Calculations on a Fe dopant on an In site (Fe_In) in bixbyite In2O3 (charge +2, spin 3/2, on the In site with 6 O at a mean 2.18 Å, about S6 symmetry, nucleus: O with 4 In at 2.10 to 2.27 Å, 4.04 Å from the atom with the most spin, mean of 6 alike) with r2SCAN on HSE06 geometries yield an oxygen-17 quadrupole coupling constant (QCC) of -1.47 MHz and a Voronoi spin population of the atom of 0.018 electrons.
With r²SCAN, we obtain for Y dissolved interstitially in amorphous silicon nitride SiN:H with 20% H (charge state 0, averaged over the lowest-energy site in each cell) (remark: this method missed its lab check; the glass is a bond-switching model; the guest binds to a flaw of the glass in some cells) a dNN of Y of 2.27 Å.
With r2SCAN+rVV10, we obtain for the band of the rock of CH3 bonded to C (the 2nd highest in wavenumber of 4 such; 3 modes per cell) at the reacting site after the step Ge-H* + Hf(NEtMe)4 → Ge-Hf(NEtMe)3* + HNEtMe on H-terminated Ge(100)-(2×1) (one H per dimer atom) (lateral cell size 1.3 nm²) (remark: the product may have lower forms) a contribution of the assigned motion to the band of 25 %.
With harmonic transition-state theory on RPBE//rev-vdW-DF2, we obtain for the reaction Ru(Me-amd)2(CO)2* + O* → Ru(CH3NC(CH3)NCH2)(Me-amd)(CO)2* + OH* on Ru(0001) (Me-amd: N,N'-dimethylacetamidinate) a log10 of the site-normalized forward rate constant in s⁻¹ at unit coverages, 200 °C of -3.2, a log10 of the site-normalized forward rate constant in s⁻¹ at unit coverages, 300 °C of -0.3, a log10 of the site-normalized forward rate constant in s⁻¹ at unit coverages, 400 °C of 1.8 and a lg(k_rev/s⁻¹) at 300 °C, site-normalised, unit coverages of -2.4.
With RPBE on PBEsol geometries, we obtain for the 1/2⟨110⟩ dislocation of edge character in Al in Fm-3m, #225 (b ∥ ⟨110⟩ with b = 1/2⟨110⟩, ξ ∥ ⟨112⟩, (111) glide plane, periodic array of dipoles with cores spaced 25 Å) (remark: not checked against measurements) a total dislocation energy per unit length, core plus elastic of 0.397 eV/Å.
With r2SCAN-D4//ωB97X-D3(BJ), we obtain for the gas-phase reaction e + RhI → I⁺ + Rh + 2e (remark: not checked against measurements; includes a large, rough spin-orbit shift; a ground state's spin is unsure; an atom's spin-orbit lowering may be too small) a reaction threshold energy from thermochemistry at 0 K of 13.06 eV.
With one-shot HSE06 on r2SCAN+rVV10 orbitals and geometries, we obtain for a vacuum-separated HfO2 (110) slab containing 6 cation planes and constructed from the tetragonal structure (space group P42/nmc) (indexed with a = 3.6 Å, b = 3.6 Å, c = 5.2 Å, clean (2×1) slab, symmetry fixed) (remark: not checked against measurements; keeps its phase only while its symmetry is held; the k-mesh can miss a band edge) an EA (bulk band edge, mean of both faces) of 2.67 eV.
Calculations on the ligand transfer F* + Si(CH3)4 → CH3* + SiF(CH3)3, which hands CH3 to a top Sc atom (originally bonded to 5 F) on ScF3(100) at its fivefold site (lateral cell area of 1.62 nm²) with transition-state theory on rev-vdW-DF2//r2SCAN+rVV10 (remark: r2SCAN+rVV10 missed its lab check on barriers; the products lie above the transition state) yield a base-10 logarithm of the forward rate constant in s⁻¹ at 150 °C, with the adsorbed state as the initial state of -9.7, a base-10 logarithm of the forward rate constant in s⁻¹ at 250 °C, with the adsorbed state as the initial state of -5.5 and a base-10 logarithm of the forward rate constant in s⁻¹ at 350 °C, with the adsorbed state as the initial state of -2.6.
Calculations on MoO2Br2 adsorbed on a full inhibitor layer of acetic acid (bound by AcOH + OH* → C2H3O2* + H2O; 3.4 per nm²) on OH-terminated amorphous SiO2 (4.1 OH nm⁻²) (A = 1.45 nm², P = 10 Pa) with transition-state theory on HSE06-D3(BJ)//r2SCAN+rVV10 (remark: not checked against measurements; one patch of a glass that a learned potential made; the slab has a lower form; with estimated vibrations) yield a log10 θeq of the intact molecule at 400 °C, neglecting reactions of -7.0.
Calculations on the dipolar dissociation (DD) channel e⁻ + GaH2(PH3) → H⁻ + [GaH(PH3)]⁺ + e⁻ (gas phase) with B2GP-PLYP-D3(BJ)//ωB97X-D3(BJ) (remark: not checked against measurements) yield a reaction threshold energy from thermochemistry at 0 K of 8.58 eV.
Calculations on the fragmentation of surface-bound Mo(NH2)F6 into surface-bound MoF6 and NH2 on the (001) face of beta-Mo2N terminated by molybdenum and nitrogen with harmonic transition-state theory on rev-vdW-DF2 (remark: this method missed its lab check on barriers; the barrier may be too low, as DFT didn't follow the whole path) yield a log10 of the forward rate constant in s⁻¹ at 200 °C of 9.7, a log10 of the forward rate constant in s⁻¹ at 300 °C of 10.4, a log10 of the forward rate constant in s⁻¹ at 400 °C of 10.9 and a lg(k_rev/s⁻¹) at 300 °C, site-normalised, unit coverages of 5.6.
Calculations on the reaction Al(C2H5)(Cp)* → Al(Cp)* + C2H5* on Al-terminated θ-CuAl2(001) with r2SCAN+rVV10//rev-vdW-DF2 (remark: this method puts whole depositions too far uphill; a bond is so stretched that an adsorbate may be little more than its pieces) yield a reaction energy with each species adsorbed separately of 0.01 eV.
With scalar-relativistic r2SCAN, we obtain for the Se–Pt pair (neutral atoms, isolated) (unrestricted formalism, lowest electronic state obtained) a spin-squared expectation value ⟨S²⟩ at 0.35 Å of 0.85, a spin-squared expectation value ⟨S²⟩ at 0.4 Å of 0.00, a spin-squared expectation value ⟨S²⟩ at 0.45 Å of 0.00, a spin-squared expectation value ⟨S²⟩ at 0.5 Å of 0.00, a spin-squared expectation value ⟨S²⟩ at 0.6 Å of 0.00 and a spin-squared expectation value ⟨S²⟩ at 0.7 Å of 0.00.
Calculations on decomposition of adsorbed SiH2CH3 to adsorbed CH3 and adsorbed SiH2 on the Cu(111) surface with r2SCAN+rVV10//rev-vdW-DF2 (remark: the same calculation in rev-vdW-DF2 missed its lab check) yield a barrier height from the adsorbed reactant to the transition state of 1.33 eV.
Calculations on the 180° wall between polar domains on the (10-10) plane of wurtzite MgTe (IDB* zigzag inversion domain boundary, +3% biaxial strain perpendicular to the c axis) with HSE06 on r2SCAN+rVV10 geometries (remark: not checked against measurements; small changes of the gap are unreliable) yield a calculated VBM–CBM gap (of a single domain, on the supercell's k-mesh) of 2.94 eV, a calculated VBM–CBM gap (with the walls, on the supercell's k-mesh) of 2.92 eV, an E_VBM − E_VBM(single domain) of 0.03 eV and a CBO relative to a single domain of 0.00 eV.
Calculations on an O atom (bonded to 2 In and 2 Zn; 3.69 Å from the defect) at interstitial H (charge -1; as a hydroxyl; nearest metals Zn at 2.3 Å, Zn at 2.4 Å, Zn at 2.5 Å, In at 2.8 Å and Zn at 3.0 Å) in amorphous In-Zn oxide (In:Zn = 1:2) with r²SCAN (remark: not checked against measurements; a learned potential made the glass; metals trap two of the electrons, and in HSE06 such forms are almost never as stable as charge +1; without the cell's charged background, about 0.2 eV higher per unit of positive charge; with the core hole its sign may differ) yield an initial-state O 1s core-level binding energy shift relative to the O average in the defect-free film of 0.32 eV and a ΔEB(O 1s, initial state) with respect to the same site in the defect-free cell of 0.07 eV.
With r2SCAN+rVV10, we obtain for a Si atom (bonded to N and 3 C) of intact adsorbed SiMe3(NEt2) on clean (110) surface of molybdenum (0.89 nm⁻² coverage) an internuclear distance of the silicon-nitrogen bond of 1.82 Å, a shortest Si-C bond distance of 1.86 Å, a d_max(Si–C) of 1.88 Å and a height above the topmost non-hydrogen atom of the adsorbate-free surface of 3.7 Å.
With PBEsol (partly with r2SCAN force constants) + T-matrix and Boltzmann transport, we obtain for a Sb dopant on a B site (Sb_B) in cubic BN (defect charge +2, concentration 1e20 cm⁻³, carrier-phonon scattering not included) (remark: the same calculation in r2SCAN missed its lab check on dopants that give free carriers; the defect's scattering is probably a little low; from a small supercell, whose images affect the defect strongly) a mean phonon-defect scattering rate τ⁻¹ at 3 THz from the force-constant perturbation VK alone of 0.18 ns⁻¹, a mean phonon-defect scattering rate τ⁻¹ at 4 THz from the force-constant perturbation VK alone of 0.62 ns⁻¹, a mean phonon-defect scattering rate τ⁻¹ at 6 THz from the force-constant perturbation VK alone of 4.0 ns⁻¹, a mean phonon-defect scattering rate τ⁻¹ at 8 THz from the force-constant perturbation VK alone of 18 ns⁻¹, a mean phonon-defect scattering rate τ⁻¹ at 12 THz from the force-constant perturbation VK alone of 180 ns⁻¹ and a mean phonon-defect scattering rate τ⁻¹ at 16 THz from the force-constant perturbation VK alone of 120 ns⁻¹.
Calculations on dissociative ionization of gaseous MoH(CO)5 by electron impact to give MoH(CO)4 + CO⁺ + 2 e⁻ with ωB97M-V//ωB97X-D3(BJ) (remark: not checked against measurements) yield a reaction threshold energy from thermochemistry at 0 K of 15.65 eV.
Calculations on gaseous RuCl2(OH)⁻ (anion of: dichloro(hydroxo)ruthenium) with ωB97M-V//ωB97X-D3(BJ) yield a 2S+1 (ground state) of 5.
With HSE, we obtain for a Bi dopant on a Pb site (Bi_Pb) in tetragonal PbTiO3 (remark: this method missed its lab check on levels) a zero-phonon line for hole capture in charge state 0 of 2.76 eV, a reorganisation energy λ for hole capture by a centre of charge 0 of 0.79 eV, a mean phonon energy of the q → q + 1 hole-capture transition with q = 0 of 81 meV, a lower limit of the Huang-Rhys parameter for hole capture at q = 0 of 9.7, a classical hole capture barrier from the configuration coordinate diagram (initial charge 0) of 1.23 eV and a PL peak position for radiative hole capture by the 0 charge state of 1.97 eV.
With GGA-PBEsol, we obtain for polar orthorhombic ZrO2 with both Si substitution (3.12% of cation sites) and uncompensated O-site vacancies (1.56% of O sites) (no applied stress, random alloy modelled by one Zr31SiO63 SQS, single-domain, axis convention: 1 the longest axis, 3 parallel to P on the fluorite-referenced branch) (remark: not checked against measurements) an elastic tensor component C44 of 78 GPa, an elastic tensor component C55 of 76 GPa and an elastic tensor component C66 of 110 GPa.
With HSE, we obtain for interstitial Au (Au_i) in AlN (ground-state configuration along the migration path) (remark: not checked against measurements) a V_rel (q = +1, EF = VBM) of 19.8 Å3 and a charge-state +1 relaxation volume, Fermi level pinned to the conduction band edge of 26.8 Å3.
With ωB97X-D3(BJ), we obtain for the saddle point for the gas-phase Ga(C2H5)3 + CH3OH → Ga(C2H5)2(CH3O) + C2H6 protonolysis reaction (singlet reaction channel) a r(Ga–C) for the bond being broken of 2.21 Å, a Mayer bond order (MBO) of the Ga–C bond being broken of 0.57, a r(H–O) for the bond being broken of 1.21 Å, a Mayer bond order (MBO) of the H–O bond being broken of 0.46, a length of the forming Ga–O bond of 2.01 Å and a MBO of the forming Ga–O bond of 0.48.
With ωB97M-V//ωB97X-D3(BJ), we obtain for the gas-phase dissociation SnH3(NEt2)⁺ → SnH2(NEt2)⁺ + H (remark: not checked against measurements) an energy of dissociation at 0 K of 2.22 eV.
Calculations on an In vacancy (V_In) in InP (lowest-energy configuration for each charge state) with HSE yield a Fermi level above EV at which the stable charge state changes between -2 and -3, for a hydrostatic volume change of -1.5% of 0.899 eV, a Fermi level above EV at which the stable charge state changes between -2 and -3, for a hydrostatic volume change of +1.5% of 0.953 eV, a thermodynamic transition level -2/-3 above the valence band edge for -2% biaxial strain on (001), in the most stable defect orientation of 0.834 eV, a thermodynamic transition level -2/-3 above the valence band edge for +2% biaxial strain on (001), in the most stable defect orientation of 0.838 eV, a (-2/-3) charge transition level above the VBM at -1% strain under uniaxial stress along [110], most favorable defect orientation of 0.882 eV and a (-2/-3) charge transition level above the VBM at +1% strain under uniaxial stress along [110], most favorable defect orientation of 0.914 eV.
With r²SCAN, we obtain for interstitial Ta in wurtzite GaN in P63mc (remark: the spin is unsure; a lower state may be missing) a number of unpaired electrons per defect of charge +5 of 0.0, a number of unpaired electrons per defect of charge +1 of 2 and a local magnetic moment on the Ta atom in charge state +1, within its PAW sphere of 0.95 μB.
With ωB97M-V//ωB97X-D3(BJ), we obtain for the gas-phase dissociation SiCpMe3⁺ → SiMe3 + Cp⁺ (remark: not checked against measurements) an energy of dissociation at 0 K of 3.88 eV.
With transition-state theory on optB88-vdW//r2SCAN+rVV10, we obtain for the reaction Ru(EtCp)(dmpd) → Ru(dmpd)* + EtCp* (Ru(EtCp)(dmpd) = (2,4-dimethylpentadienyl)(ethylcyclopentadienyl)ruthenium) at a full inhibitor layer of pyridine (bound by pyridine → C5H4N* + ½ H2; 4.5 per nm²), less one molecule per cell, on bare TiN(100) (1.78 nm² cell, gas at 10 Pa) (remark: not checked against measurements; from a constrained structure, not a true saddle; with estimated vibrations) a decadic logarithm of the reaction probability per incident molecule at 250 °C of -57.0.
Calculations on CrB-type ScSi ((101) surface orientation, [10-1] transport direction, no grain boundaries, purely diffuse surface scattering) with r2SCAN + a Boltzmann size-effect model (remark: not checked against measurements; its bulk resistivity comes from a calculation that missed its lab check) yield a square-wire resistivity at 295 K and 5 nm linewidth of 80.8 μΩ cm, a square-wire resistivity at 295 K and 10 nm linewidth of 55.7 μΩ cm and a square-wire resistivity at 295 K and 20 nm linewidth of 42.6 μΩ cm.
Calculations on the reaction SiCl4(g) + H* → SiCl3* + HCl(g) (exchange with a surface group; the two bonds swap partners) at a surface Si atom on hydrogen-terminated Si(111) surface (periodic cell with a 1.15 nm² cross section) with HSE06-D3(BJ)//r2SCAN+rVV10 with a ωB97M-V cluster correction (remark: not checked against measurements) yield an E_ads before reaction (negative = bound) of -0.39 eV, an energy of reaction ΔEr (reactants and products both separated) of 0.42 eV, an energy of the adsorbed products relative to the separated reactants, prior to desorption of 0.22 eV and an E_des of the gas-phase product of 0.20 eV.
With HSE06 on r2SCAN geometries, we obtain for an O atom (bonded to 2 Ga and 1 Zn; 3.44 Å from the defect) at an O vacancy (charge +2; the missing O was bonded to 2 Ga and 1 Zn; nearest metals Ga at 2.3 Å, Zn at 2.6 Å, Ga at 3.0 Å, Ga at 3.4 Å and Zn at 3.4 Å) in amorphous form of InGaZnO4 (remark: such values missed their lab check; a learned potential made the glass) a C_Q(¹⁷O) of 6.24 MHz.